{"compound": "CaAu4In2", "space_group": "No. 139", "system": "-3% equibiaxial strain in (100), other strain components zero", "method": "PET-OMat-S (machine-learned potential)", "energy relative to the unstrained structure [meV/atom]": 21.23, "mean in-plane stress σ∥ (positive = tensile) [GPa]": -5.822}
{"compound": "Rb3Cs3Cd6AsP5", "space_group": "P31m", "system": "-2.25% uniaxial strain along [1-100]", "method": "r²SCAN", "energy relative to the unstrained structure [meV/atom]": 3.997, "σ (uniaxial, tension positive) [GPa]": -1.715}
{"compound": "Ga2Al4N3As3", "space_group": "No. 156", "system": "ε_[1-100] = +1.6%, uniaxial", "method": "PET-OMAD-S (machine-learned potential)", "energy relative to the unstrained structure [meV/atom]": 1.001, "σ (uniaxial, tension positive) [GPa]": 1.271}
{"compound": "Pb3Ge5Se2Te6", "space_group": "Cm", "system": "-1% uniaxial strain along [100]", "method": "GGA-PBEsol", "energy relative to the unstrained structure [meV/atom]": 0.361, "σ (uniaxial, tension positive) [GPa]": -0.423}